Relaxed structures from a DFT study of Pt on C's site in C (Fd-3m)

They can include metastable forms and reference structures, such as a clean host or a free molecule. Learned potentials proposed many of the starting structures, and made any amorphous part.

A periodic cell (C215Pt, charge -2, net moment 2 μB), relaxed in HSE06:
216
Lattice="0 0 10.6793 0 -10.6793 0 10.6793 0 0" pbc="T T T"
C 4.262 -6.932 0.188
C 2.033 -4.702 0.293
C 0.441 -10.237 0.444
C 4.008 -10.24 0.442
C 7.58 -10.25 0.445
C 2.23 -8.46 0.443
C 5.839 -8.509 0.446
C 9.343 -8.459 0.444
C 0.438 -6.671 0.449
C 7.57 -6.678 0.442
C 5.79 -4.899 0.443
C 9.34 -4.892 0.444
C 4.001 -3.108 0.449
C 7.567 -3.111 0.444
C 2.222 -1.331 0.444
C 5.789 -1.334 0.444
C 9.335 -1.326 0.446
C 0.401 -3.071 0.45
C 6.706 -9.376 1.33
C 10.216 -9.363 1.338
C 3.116 -9.346 1.333
C 4.953 -7.623 1.3
C 8.456 -7.567 1.335
Pt 3.173 -5.843 1.276
C 6.676 -5.786 1.333
C 10.23 -5.782 1.337
C 1.285 -3.955 1.316
C 8.453 -4.003 1.335
C 3.112 -2.22 1.337
C 6.693 -2.207 1.338
C 10.211 -2.201 1.333
C 1.333 -0.443 1.335
C 4.897 -0.446 1.335
C 8.457 -0.447 1.334
C 1.295 -7.597 1.363
C 4.927 -3.965 1.363
C 2.224 -10.235 2.226
C 5.791 -10.24 2.224
C 9.337 -10.243 2.224
C 0.409 -8.488 2.225
C 4.007 -8.46 2.22
C 7.57 -8.461 2.224
C 5.79 -6.677 2.22
C 9.34 -6.676 2.227
C 0.434 -4.891 2.228
C 7.565 -4.893 2.226
C 2.222 -3.103 2.228
C 5.818 -3.078 2.225
C 9.339 -3.109 2.227
C 0.439 -1.329 2.227
C 4.006 -1.331 2.227
C 7.573 -1.327 2.224
C 2.033 -6.827 2.417
C 4.157 -4.703 2.417
C 1.328 -9.356 3.122
C 4.894 -9.347 3.112
C 8.454 -9.347 3.117
C 6.677 -7.563 3.112
C 10.219 -7.57 3.124
C 8.453 -5.784 3.117
C 6.686 -3.998 3.122
C 10.229 -4.004 3.116
C 1.334 -2.219 3.116
C 4.9 -2.209 3.124
C 8.455 -2.222 3.118
C 3.114 -0.443 3.117
C 6.677 -0.444 3.117
C 10.231 -0.445 3.118
C 3.087 -7.597 3.155
C 1.285 -5.804 3.165
C 4.927 -5.757 3.155
C 3.134 -3.955 3.165
C 0.441 -10.239 4.009
C 4.006 -10.237 4.008
C 7.564 -10.234 4.005
C 2.224 -8.488 4.041
C 5.783 -8.453 4.002
C 9.338 -8.458 4.009
C 0.401 -6.669 4.049
C 4.001 -6.671 4.012
C 7.567 -6.675 4.008
C 2.222 -4.891 4.016
C 5.818 -4.894 4.041
C 9.339 -4.893 4.011
C 0.444 -3.114 4.006
C 4 -3.071 4.049
C 7.569 -3.111 4.009
C 2.223 -1.329 4.011
C 5.788 -1.329 4.009
C 9.344 -1.335 4.006
C 3.111 -9.363 4.913
C 6.674 -9.344 4.892
C 10.232 -9.345 4.897
C 1.325 -7.57 4.91
C 4.893 -7.563 4.895
C 8.453 -7.566 4.897
C 3.112 -5.782 4.899
C 6.693 -5.781 4.913
C 10.211 -5.787 4.918
C 1.334 -4.004 4.9
C 4.9 -3.995 4.91
C 8.455 -4.002 4.898
C 3.117 -2.201 4.918
C 6.676 -2.223 4.897
C 10.234 -2.224 4.895
C 1.332 -0.445 4.898
C 4.896 -0.443 4.897
C 8.454 -0.445 4.895
C 2.225 -10.243 5.792
C 5.786 -10.234 5.782
C 9.344 -10.235 5.785
C 0.441 -8.458 5.791
C 4.005 -8.459 5.786
C 7.565 -8.456 5.782
C 2.222 -6.676 5.789
C 5.789 -6.675 5.786
C 9.335 -6.673 5.794
C 0.439 -4.893 5.79
C 4.006 -4.892 5.789
C 7.573 -4.895 5.792
C 2.223 -3.109 5.79
C 5.788 -3.111 5.791
C 9.344 -3.113 5.785
C 0.444 -1.335 5.785
C 4.004 -1.326 5.794
C 7.565 -1.334 5.785
C 1.333 -9.347 6.676
C 4.898 -9.35 6.669
C 8.455 -9.345 6.674
C 3.115 -7.567 6.674
C 6.68 -7.568 6.669
C 10.232 -7.566 6.677
C 1.333 -5.784 6.676
C 4.897 -5.785 6.674
C 8.457 -5.785 6.672
C 3.114 -4.003 6.676
C 6.677 -4.003 6.676
C 10.231 -4.002 6.674
C 1.332 -2.222 6.674
C 4.896 -2.222 6.677
C 8.454 -2.224 6.675
C 3.115 -0.447 6.672
C 6.676 -0.446 6.674
C 10.234 -0.445 6.675
C 4.004 -10.25 7.549
C 7.58 -6.674 7.549
C 0.445 -10.234 7.565
C 7.566 -10.236 7.563
C 2.226 -8.461 7.559
C 5.79 -8.46 7.554
C 9.347 -8.456 7.564
C 0.441 -6.675 7.562
C 4.008 -6.678 7.559
C 2.224 -4.893 7.564
C 5.791 -4.896 7.559
C 9.337 -4.895 7.556
C 0.441 -3.111 7.56
C 4.006 -3.111 7.562
C 7.564 -3.115 7.565
C 2.225 -1.327 7.556
C 5.786 -1.338 7.564
C 9.344 -1.334 7.564
C 3.12 -9.376 8.423
C 4.906 -7.576 8.433
C 8.46 -7.568 8.449
C 6.706 -5.79 8.423
C 10.216 -5.781 8.436
C 1.328 -3.998 8.443
C 3.111 -2.207 8.436
C 4.898 -0.451 8.449
C 6.678 -9.348 8.451
C 10.237 -9.344 8.455
C 1.338 -7.563 8.452
C 3.116 -5.786 8.453
C 4.894 -4.008 8.452
C 8.453 -4.003 8.452
C 6.674 -2.227 8.455
C 10.232 -2.223 8.453
C 1.333 -0.444 8.452
C 8.455 -0.446 8.453
C 2.226 -10.24 9.338
C 5.79 -10.245 9.339
C 9.347 -10.234 9.343
C 0.448 -8.453 9.346
C 4.004 -8.508 9.29
C 7.575 -8.46 9.339
C 2.23 -6.677 9.339
C 5.839 -6.674 9.29
C 9.343 -6.675 9.34
C 0.409 -4.894 9.311
C 4.007 -4.899 9.339
C 7.57 -4.896 9.338
C 2.224 -3.078 9.311
C 5.783 -3.118 9.346
C 9.338 -3.111 9.341
C 0.441 -1.329 9.341
C 4.005 -1.333 9.34
C 7.565 -1.338 9.343
C 4.906 -9.366 10.223
C 1.338 -9.347 10.235
C 8.46 -9.35 10.231
C 3.149 -7.623 10.176
C 6.696 -7.576 10.223
C 10.234 -7.563 10.236
C 1.295 -5.757 10.202
C 4.953 -5.819 10.176
C 8.456 -5.785 10.232
C 3.087 -3.965 10.202
C 6.677 -4.008 10.235
C 10.219 -3.995 10.229
C 1.325 -2.209 10.229
C 4.893 -2.225 10.236
C 8.452 -2.222 10.233
C 6.68 -0.451 10.231
C 3.115 -0.446 10.232
C 10.232 -0.443 10.233

A periodic cell (C215Pt, charge -1, net moment 3 μB), relaxed in HSE06:
216
Lattice="0 0 10.6793 0 -10.6793 0 10.6793 0 0" pbc="T T T"
C 4.199 -6.869 0.25
C 2.03 -4.7 0.25
C 0.44 -10.238 0.444
C 4.007 -10.239 0.443
C 7.574 -10.244 0.445
C 2.226 -8.465 0.446
C 5.826 -8.496 0.444
C 9.341 -8.46 0.444
C 0.435 -6.674 0.446
C 7.569 -6.677 0.443
C 5.795 -4.896 0.446
C 9.34 -4.892 0.443
C 0.404 -3.073 0.444
C 4.004 -3.104 0.446
C 7.568 -3.11 0.444
C 2.223 -1.331 0.443
C 5.79 -1.331 0.444
C 9.335 -1.325 0.445
C 3.115 -9.35 1.335
C 6.696 -9.366 1.332
C 10.213 -9.366 1.338
C 4.943 -7.612 1.311
C 8.455 -7.567 1.335
Pt 3.115 -5.785 1.335
C 6.68 -5.785 1.335
C 10.229 -5.785 1.335
C 1.287 -3.957 1.311
C 8.455 -4.002 1.335
C 3.115 -2.219 1.335
C 6.696 -2.204 1.338
C 10.213 -2.204 1.332
C 1.332 -0.445 1.335
C 4.897 -0.445 1.335
C 8.455 -0.445 1.335
C 1.287 -7.612 1.359
C 4.943 -3.957 1.359
C 2.223 -10.239 2.227
C 5.79 -10.238 2.225
C 9.335 -10.244 2.225
C 0.404 -8.496 2.226
C 4.004 -8.465 2.224
C 7.568 -8.46 2.225
C 5.795 -6.674 2.224
C 9.34 -6.677 2.227
C 0.435 -4.896 2.224
C 7.569 -4.892 2.227
C 2.226 -3.104 2.224
C 5.826 -3.073 2.226
C 9.341 -3.11 2.225
C 0.44 -1.331 2.225
C 4.007 -1.331 2.227
C 7.574 -1.325 2.225
C 2.03 -6.869 2.419
C 4.199 -4.7 2.419
C 1.326 -9.361 3.124
C 4.895 -9.348 3.115
C 8.452 -9.348 3.117
C 6.678 -7.564 3.115
C 10.218 -7.573 3.124
C 8.455 -5.785 3.117
C 6.692 -3.996 3.124
C 10.231 -4.005 3.115
C 1.335 -2.222 3.115
C 4.904 -2.208 3.124
C 8.457 -2.221 3.117
C 3.115 -0.445 3.117
C 6.678 -0.443 3.117
C 10.231 -0.447 3.117
C 3.091 -7.612 3.163
C 1.287 -5.809 3.163
C 4.943 -5.76 3.163
C 3.139 -3.957 3.163
C 0.44 -10.242 4.01
C 4.005 -10.238 4.01
C 7.564 -10.234 4.006
C 2.224 -8.496 4.046
C 5.784 -8.454 4.004
C 9.337 -8.459 4.01
C 0.404 -6.676 4.046
C 4.004 -6.674 4.015
C 7.568 -6.675 4.01
C 2.226 -4.896 4.015
C 5.826 -4.894 4.046
C 9.341 -4.894 4.01
C 0.446 -3.116 4.004
C 4.006 -3.073 4.046
C 7.572 -3.11 4.01
C 2.224 -1.331 4.01
C 5.79 -1.328 4.01
C 9.345 -1.336 4.006
C 3.112 -9.366 4.916
C 6.674 -9.344 4.894
C 10.232 -9.347 4.897
C 1.326 -7.573 4.912
C 4.895 -7.564 4.898
C 8.452 -7.567 4.898
C 3.115 -5.785 4.9
C 6.696 -5.782 4.916
C 10.213 -5.788 4.916
C 1.335 -4.005 4.898
C 4.904 -3.996 4.912
C 8.457 -4.002 4.898
C 3.118 -2.204 4.916
C 6.677 -2.222 4.897
C 10.235 -2.225 4.894
C 1.332 -0.447 4.898
C 4.897 -0.443 4.898
C 8.455 -0.445 4.896
C 2.225 -10.244 5.794
C 5.786 -10.234 5.784
C 9.343 -10.236 5.786
C 0.44 -8.459 5.792
C 4.005 -8.46 5.788
C 7.564 -8.456 5.784
C 2.223 -6.677 5.789
C 5.79 -6.675 5.788
C 9.335 -6.675 5.794
C 0.44 -4.894 5.788
C 4.007 -4.892 5.789
C 7.574 -4.895 5.794
C 2.224 -3.11 5.788
C 5.79 -3.11 5.792
C 9.345 -3.113 5.784
C 0.444 -1.336 5.784
C 4.005 -1.325 5.794
C 7.566 -1.334 5.786
C 1.332 -9.348 6.677
C 4.897 -9.348 6.672
C 8.455 -9.346 6.675
C 3.115 -7.567 6.675
C 6.678 -7.567 6.672
C 10.231 -7.567 6.677
C 1.332 -5.785 6.675
C 4.897 -5.785 6.675
C 8.455 -5.785 6.675
C 3.115 -4.002 6.675
C 6.678 -4.002 6.677
C 10.231 -4.002 6.672
C 1.332 -2.221 6.672
C 4.897 -2.221 6.677
C 8.455 -2.224 6.675
C 3.115 -0.445 6.675
C 6.676 -0.445 6.675
C 10.233 -0.445 6.675
C 0.444 -10.234 7.565
C 4.005 -10.244 7.555
C 7.566 -10.236 7.563
C 2.224 -8.46 7.561
C 5.79 -8.459 7.557
C 9.345 -8.456 7.565
C 0.44 -6.675 7.561
C 4.007 -6.677 7.56
C 7.574 -6.675 7.555
C 2.223 -4.892 7.56
C 5.79 -4.894 7.561
C 9.335 -4.895 7.555
C 0.44 -3.11 7.557
C 4.005 -3.11 7.561
C 7.564 -3.113 7.565
C 2.225 -1.325 7.555
C 5.786 -1.336 7.565
C 9.343 -1.334 7.563
C 3.118 -9.366 8.433
C 4.904 -7.573 8.438
C 3.115 -5.785 8.449
C 6.696 -5.788 8.433
C 10.213 -5.782 8.433
C 1.326 -3.996 8.438
C 3.112 -2.204 8.433
C 6.677 -9.347 8.452
C 10.235 -9.344 8.455
C 1.335 -7.564 8.451
C 8.457 -7.567 8.451
C 4.895 -4.005 8.451
C 8.452 -4.002 8.451
C 6.674 -2.225 8.455
C 10.232 -2.222 8.452
C 1.332 -0.443 8.451
C 4.897 -0.447 8.451
C 8.455 -0.445 8.453
C 2.224 -10.238 9.339
C 5.79 -10.242 9.339
C 9.345 -10.234 9.343
C 0.446 -8.454 9.345
C 4.006 -8.496 9.303
C 7.572 -8.459 9.339
C 2.226 -6.674 9.334
C 5.826 -6.676 9.303
C 9.341 -6.675 9.339
C 0.404 -4.894 9.303
C 4.004 -4.896 9.334
C 7.568 -4.894 9.339
C 2.224 -3.073 9.303
C 5.784 -3.116 9.345
C 9.337 -3.11 9.339
C 0.44 -1.328 9.339
C 4.005 -1.331 9.339
C 7.564 -1.336 9.343
C 4.904 -9.361 10.226
C 1.335 -9.348 10.234
C 8.457 -9.348 10.232
C 3.139 -7.612 10.186
C 6.692 -7.573 10.226
C 10.231 -7.564 10.234
C 1.287 -5.76 10.186
C 4.943 -5.809 10.186
C 8.455 -5.785 10.232
C 3.091 -3.957 10.186
C 6.678 -4.005 10.234
C 10.218 -3.996 10.226
C 1.326 -2.208 10.226
C 4.895 -2.222 10.234
C 8.452 -2.221 10.232
C 3.115 -0.445 10.232
C 6.678 -0.447 10.232
C 10.231 -0.443 10.232

A periodic cell (C215Pt), relaxed in HSE06:
216
Lattice="0 0 10.6793 0 -10.6793 0 10.6793 0 0" pbc="T T T"
C 1.945 -4.759 0.165
C 4.116 -6.794 0.334
C 0.442 -10.235 0.442
C 4.005 -10.236 0.445
C 7.566 -10.238 0.446
C 2.224 -8.457 0.444
C 5.807 -8.475 0.447
C 9.338 -8.46 0.441
C 0.419 -6.673 0.426
C 7.568 -6.677 0.446
C 9.334 -4.891 0.437
C 0.398 -3.077 0.43
C 7.567 -3.108 0.446
C 2.221 -1.334 0.441
C 5.785 -1.335 0.449
C 9.334 -1.322 0.443
C 5.805 -4.896 0.455
C 3.994 -3.123 0.455
C 6.685 -9.354 1.336
C 10.224 -9.354 1.333
C 3.115 -9.345 1.335
C 1.306 -7.586 1.338
C 4.924 -7.586 1.332
C 8.455 -7.569 1.335
C 6.688 -5.787 1.343
C 10.222 -5.787 1.326
Pt 3.115 -5.563 1.335
C 1.264 -3.975 1.29
C 8.455 -4.001 1.335
C 3.115 -2.228 1.335
C 6.696 -2.204 1.342
C 10.213 -2.204 1.328
C 1.334 -0.445 1.333
C 4.896 -0.445 1.337
C 8.455 -0.438 1.335
C 4.966 -3.975 1.379
C 2.225 -10.236 2.225
C 5.788 -10.235 2.227
C 9.343 -10.238 2.224
C 0.423 -8.475 2.222
C 4.005 -8.457 2.225
C 7.571 -8.46 2.228
C 5.81 -6.673 2.244
C 9.341 -6.677 2.224
C 0.425 -4.896 2.215
C 7.576 -4.891 2.232
C 2.236 -3.123 2.214
C 5.832 -3.077 2.24
C 9.342 -3.108 2.223
C 0.445 -1.335 2.221
C 4.009 -1.334 2.229
C 7.576 -1.322 2.227
C 2.114 -6.794 2.335
C 4.285 -4.759 2.505
C 1.333 -9.351 3.116
C 4.897 -9.344 3.117
C 8.458 -9.347 3.117
C 3.112 -7.586 3.144
C 6.688 -7.569 3.122
C 10.227 -7.569 3.117
C 1.305 -5.795 3.145
C 8.46 -5.785 3.119
C 6.706 -3.997 3.138
C 10.231 -4.004 3.112
C 1.339 -2.232 3.11
C 4.908 -2.209 3.128
C 8.461 -2.218 3.118
C 3.117 -0.445 3.115
C 6.68 -0.439 3.119
C 10.237 -0.446 3.114
C 5.003 -5.772 3.223
C 3.159 -3.975 3.186
C 0.446 -10.237 4.004
C 4.007 -10.235 4.008
C 7.568 -10.232 4.007
C 2.227 -8.475 4.027
C 5.789 -8.455 4.009
C 9.344 -8.458 4.007
C 0.423 -6.678 4.027
C 4.024 -6.673 4.03
C 7.578 -6.676 4.016
C 2.235 -4.896 4.024
C 9.345 -4.893 4.008
C 0.449 -3.118 4.001
C 7.58 -3.106 4.014
C 2.229 -1.335 4.005
C 5.793 -1.325 4.013
C 9.35 -1.332 4.004
C 5.864 -4.899 4.084
C 4.02 -3.077 4.052
C 3.116 -9.354 4.905
C 6.678 -9.344 4.898
C 10.236 -9.347 4.893
C 1.333 -7.569 4.902
C 4.902 -7.569 4.908
C 8.459 -7.568 4.898
C 3.123 -5.787 4.907
C 6.718 -5.783 4.938
C 10.225 -5.785 4.904
C 1.337 -4.004 4.898
C 4.918 -3.997 4.926
C 8.463 -4.001 4.901
C 3.122 -2.204 4.916
C 6.681 -2.22 4.901
C 10.238 -2.223 4.891
C 1.336 -0.446 4.892
C 4.899 -0.439 4.9
C 8.457 -0.443 4.896
C 2.226 -10.238 5.786
C 5.787 -10.232 5.788
C 9.345 -10.234 5.784
C 0.443 -8.458 5.785
C 4.008 -8.46 5.791
C 7.567 -8.456 5.786
C 2.226 -6.677 5.788
C 5.796 -6.676 5.798
C 9.341 -6.675 5.788
C 0.442 -4.893 5.784
C 4.012 -4.891 5.795
C 7.584 -4.894 5.804
C 2.227 -3.108 5.787
C 5.794 -3.106 5.8
C 9.347 -3.111 5.782
C 0.445 -1.332 5.779
C 4.007 -1.322 5.796
C 7.567 -1.331 5.787
C 1.333 -9.347 6.671
C 4.897 -9.347 6.678
C 8.455 -9.345 6.674
C 3.115 -7.569 6.674
C 6.678 -7.568 6.679
C 10.231 -7.568 6.67
C 1.331 -5.785 6.669
C 4.899 -5.785 6.68
C 8.455 -5.783 6.674
C 3.115 -4.001 6.674
C 6.681 -4.001 6.683
C 10.228 -4.001 6.666
C 1.332 -2.218 6.668
C 4.898 -2.218 6.681
C 8.455 -2.222 6.674
C 3.115 -0.438 6.674
C 6.676 -0.443 6.677
C 10.233 -0.443 6.672
C 9.325 -4.894 7.545
C 0.436 -3.106 7.549
C 0.442 -10.232 7.561
C 4.004 -10.238 7.563
C 7.564 -10.234 7.565
C 2.221 -8.46 7.558
C 5.787 -8.458 7.564
C 9.343 -8.456 7.562
C 0.433 -6.676 7.551
C 4.004 -6.677 7.561
C 7.568 -6.675 7.561
C 2.218 -4.891 7.554
C 5.788 -4.893 7.565
C 4.003 -3.108 7.562
C 7.562 -3.111 7.567
C 2.223 -1.322 7.553
C 5.784 -1.332 7.569
C 9.342 -1.331 7.562
C 3.114 -9.354 8.444
C 1.328 -7.569 8.441
C 4.897 -7.569 8.447
C 3.107 -5.787 8.442
C 6.684 -5.785 8.445
C 10.191 -5.783 8.411
C 1.312 -3.997 8.423
C 8.446 -4.001 8.448
C 3.108 -2.204 8.433
C 10.228 -2.22 8.448
C 1.331 -0.439 8.449
C 6.674 -9.347 8.456
C 10.231 -9.344 8.451
C 8.45 -7.568 8.451
C 4.893 -4.004 8.451
C 6.671 -2.223 8.458
C 4.894 -0.446 8.457
C 8.452 -0.443 8.453
C 2.222 -10.235 9.341
C 5.784 -10.237 9.345
C 9.341 -10.232 9.342
C 0.441 -8.455 9.34
C 4.002 -8.475 9.322
C 7.565 -8.458 9.342
C 2.206 -6.673 9.319
C 5.807 -6.678 9.322
C 9.331 -6.676 9.333
C 0.366 -4.899 9.265
C 3.995 -4.896 9.325
C 7.564 -4.893 9.341
C 2.21 -3.077 9.297
C 5.781 -3.118 9.348
C 9.329 -3.106 9.335
C 0.437 -1.325 9.336
C 4.001 -1.335 9.344
C 7.56 -1.332 9.345
C 1.226 -5.772 10.126
C 4.896 -9.351 10.233
C 1.333 -9.344 10.232
C 8.451 -9.347 10.232
C 3.118 -7.586 10.205
C 6.683 -7.569 10.232
C 10.221 -7.569 10.227
C 4.925 -5.795 10.204
C 8.449 -5.785 10.23
C 3.07 -3.975 10.163
C 6.678 -4.004 10.237
C 10.203 -3.997 10.211
C 1.322 -2.209 10.221
C 4.89 -2.232 10.239
C 8.448 -2.218 10.231
C 3.113 -0.445 10.233
C 6.672 -0.446 10.235
C 10.229 -0.439 10.23

A periodic cell (C215Pt, charge +1, net moment 1 μB), relaxed in HSE06:
216
Lattice="0 0 10.6793 0 -10.6793 0 10.6793 0 0" pbc="T T T"
C 4.253 -6.923 0.197
C 2.053 -4.722 0.319
C 0.441 -10.237 0.445
C 4.009 -10.242 0.441
C 7.578 -10.247 0.443
C 2.23 -8.469 0.444
C 5.837 -8.507 0.436
C 9.343 -8.459 0.444
C 0.428 -6.671 0.449
C 7.572 -6.679 0.441
C 5.799 -4.9 0.444
C 9.338 -4.891 0.444
C 0.406 -3.076 0.443
C 4.001 -3.098 0.449
C 7.567 -3.111 0.445
C 2.221 -1.329 0.444
C 5.789 -1.333 0.444
C 9.337 -1.328 0.445
C 3.116 -9.353 1.334
C 6.701 -9.371 1.332
C 10.221 -9.357 1.336
C 1.293 -7.596 1.35
C 4.959 -7.629 1.314
C 8.456 -7.568 1.335
Pt 3.179 -5.849 1.27
C 6.683 -5.786 1.334
C 10.223 -5.782 1.338
C 1.284 -3.954 1.331
C 4.926 -3.963 1.35
C 8.453 -4.001 1.336
C 3.112 -2.214 1.338
C 6.687 -2.212 1.336
C 10.216 -2.206 1.336
C 1.331 -0.443 1.336
C 4.898 -0.446 1.335
C 8.457 -0.447 1.335
C 2.222 -10.237 2.227
C 5.791 -10.24 2.224
C 9.339 -10.24 2.226
C 0.414 -8.483 2.234
C 4.006 -8.469 2.22
C 7.57 -8.46 2.224
C 5.799 -6.676 2.22
C 9.338 -6.676 2.228
C 0.425 -4.89 2.229
C 7.568 -4.892 2.227
C 2.22 -3.094 2.229
C 5.813 -3.083 2.234
C 9.338 -3.109 2.227
C 0.439 -1.329 2.227
C 4.006 -1.329 2.228
C 7.57 -1.329 2.226
C 2.053 -6.801 2.397
C 4.131 -4.723 2.397
C 1.327 -9.356 3.122
C 4.896 -9.349 3.116
C 8.453 -9.347 3.117
C 6.679 -7.566 3.116
C 10.218 -7.57 3.125
C 8.453 -5.784 3.118
C 6.687 -3.997 3.122
C 10.226 -4 3.12
C 1.33 -2.216 3.12
C 4.9 -2.209 3.125
C 8.454 -2.221 3.118
C 3.114 -0.443 3.118
C 6.678 -0.444 3.117
C 10.23 -0.445 3.118
C 3.1 -7.596 3.156
C 1.284 -5.788 3.166
C 4.926 -5.77 3.156
C 3.119 -3.954 3.166
C 0.439 -10.239 4.01
C 4.005 -10.237 4.008
C 7.564 -10.234 4.006
C 2.216 -8.483 4.036
C 5.784 -8.454 4.004
C 9.337 -8.459 4.01
C 0.406 -6.677 4.044
C 4.001 -6.671 4.022
C 7.567 -6.675 4.008
C 2.221 -4.89 4.025
C 5.813 -4.886 4.036
C 9.338 -4.893 4.011
C 0.442 -3.112 4.008
C 4.007 -3.076 4.044
C 7.569 -3.109 4.01
C 2.223 -1.329 4.011
C 5.789 -1.328 4.01
C 9.343 -1.334 4.007
C 3.113 -9.357 4.908
C 6.675 -9.345 4.893
C 10.231 -9.346 4.898
C 1.325 -7.57 4.911
C 4.896 -7.566 4.898
C 8.453 -7.567 4.897
C 3.112 -5.782 4.906
C 6.687 -5.783 4.908
C 10.216 -5.784 4.913
C 1.33 -4 4.903
C 4.9 -3.995 4.911
C 8.454 -4.001 4.899
C 3.114 -2.206 4.913
C 6.676 -2.222 4.898
C 10.232 -2.223 4.897
C 1.332 -0.445 4.899
C 4.897 -0.443 4.897
C 8.454 -0.444 4.896
C 2.223 -10.24 5.79
C 5.787 -10.235 5.782
C 9.343 -10.235 5.786
C 0.44 -8.459 5.792
C 4.005 -8.459 5.786
C 7.565 -8.457 5.782
C 2.221 -6.676 5.791
C 5.789 -6.675 5.786
C 9.338 -6.675 5.792
C 0.439 -4.893 5.791
C 4.006 -4.891 5.791
C 7.57 -4.893 5.79
C 2.223 -3.109 5.791
C 5.789 -3.11 5.792
C 9.343 -3.112 5.786
C 0.443 -1.334 5.786
C 4.005 -1.328 5.792
C 7.566 -1.334 5.786
C 4.898 -9.35 6.669
C 1.332 -9.347 6.676
C 8.455 -9.346 6.674
C 3.115 -7.568 6.673
C 6.681 -7.568 6.669
C 10.232 -7.567 6.677
C 1.331 -5.784 6.676
C 4.898 -5.785 6.673
C 8.457 -5.785 6.672
C 3.114 -4.001 6.676
C 6.678 -4.002 6.676
C 10.23 -4.001 6.675
C 1.331 -2.221 6.675
C 4.897 -2.222 6.677
C 8.454 -2.223 6.675
C 3.115 -0.447 6.672
C 6.676 -0.446 6.674
C 10.233 -0.444 6.675
C 0.444 -10.234 7.565
C 4.007 -10.247 7.551
C 7.567 -10.237 7.562
C 2.225 -8.46 7.559
C 5.793 -8.463 7.552
C 9.347 -8.457 7.564
C 0.441 -6.675 7.562
C 4.009 -6.679 7.557
C 7.578 -6.676 7.551
C 2.222 -4.892 7.561
C 5.791 -4.895 7.559
C 9.339 -4.893 7.559
C 0.439 -3.109 7.56
C 4.005 -3.111 7.562
C 7.564 -3.114 7.565
C 2.223 -1.329 7.559
C 5.787 -1.337 7.564
C 9.343 -1.334 7.564
C 3.118 -9.371 8.428
C 6.68 -9.35 8.449
C 4.908 -7.578 8.43
C 8.46 -7.568 8.449
C 3.116 -5.786 8.446
C 6.701 -5.788 8.428
C 10.221 -5.783 8.442
C 1.327 -3.997 8.443
C 3.113 -2.212 8.442
C 4.898 -0.451 8.449
C 10.236 -9.345 8.454
C 1.334 -7.566 8.45
C 4.896 -4.004 8.45
C 8.453 -4.002 8.452
C 6.675 -2.226 8.454
C 10.231 -2.222 8.453
C 1.332 -0.444 8.452
C 8.455 -0.446 8.453
C 2.225 -10.24 9.338
C 5.793 -10.247 9.336
C 9.347 -10.235 9.342
C 0.446 -8.454 9.345
C 4.014 -8.507 9.292
C 7.577 -8.463 9.336
C 2.23 -6.676 9.33
C 5.837 -6.683 9.292
C 9.343 -6.675 9.34
C 0.414 -4.886 9.316
C 4.006 -4.9 9.33
C 7.57 -4.895 9.338
C 2.216 -3.083 9.316
C 5.784 -3.116 9.345
C 9.337 -3.11 9.34
C 0.44 -1.328 9.34
C 4.005 -1.333 9.34
C 7.565 -1.337 9.342
C 4.908 -9.369 10.221
C 8.46 -9.35 10.231
C 1.334 -9.349 10.233
C 3.136 -7.629 10.17
C 6.699 -7.578 10.221
C 10.231 -7.566 10.233
C 1.293 -5.769 10.203
C 4.959 -5.806 10.17
C 8.456 -5.785 10.231
C 3.1 -3.963 10.203
C 6.679 -4.004 10.233
C 10.218 -3.995 10.229
C 1.325 -2.209 10.229
C 4.896 -2.221 10.233
C 8.453 -2.222 10.232
C 6.681 -0.451 10.231
C 3.115 -0.446 10.231
C 10.232 -0.443 10.232
